Simulation summary

crystal	space group	case	functional	computed widest DOS gap near the Fermi level E<sub>F</sub> [eV]	computed E<sub>gap</sub> (HOMO-LUMO) [eV]
In<sub>6</sub>AlN<sub>7</sub>	No. 160	substitutional Sn impurity at the Al site, 1 of 4 replaced	HSE	0.332	0.000